DFT results

crystal & space group & system & functional & remark & result \\
\hline
SrNi₉P₅ (strontium nickel phosphide) & #194 & - & GGA-PBE & - & max. atomic spin moment m_s 0.000 μB \\
InGaAlAs₃ (indium gallium aluminum arsenide) & #44 & -0.5% uniaxial strain along [010] & GGA-PBE & - & maximum distance from In to its first-shell neighbors 2.642 Å; mean transverse normal strain 0.124 % \\
NdAuPb intermetallic & #186 & on the lattice of NdAuSn & GGA-PBEsol & - & average nearest-neighbor distance ⟨d_NN⟩ 2.891 Å; mean distance between the lead site and the 3 closest atoms 2.802 Å \\
AgCu₂Al₃O₆ (silver copper aluminum oxide) & #12 & -1% biaxial strain in the (001) plane & PET-OMAD-S (machine-learned potential) & - & energy relative to the unstrained structure 1.245 meV atom⁻¹; average in-plane normal stress (+ tensile, − compressive) -1.972 GPa \\
ZrWN₂ (zirconium tungsten nitride) & #25 & - & PET-OMat-S (machine-learned potential) & - & volume per atom 11.2 Å³ per atom \\
In₃SbP₂ & #119 & -1.5% biaxial strain in the (110) plane & WC & - & lowest optical phonon frequency at Γ (imaginary shown as negative) 34.49 1/cm \\
KAgTa₂O₆ (potassium silver tantalum oxide) & #155 & - & GGA-PBEsol & without LO-TO splitting & highest phonon wavenumber at q = 0 (without LO–TO splitting) 926 1/cm \\
NaRu₃Si₂ (sodium ruthenium silicide) & #191 & - & PW91 & - & magnetic moment 0.22 Bohr magnetons per atom \\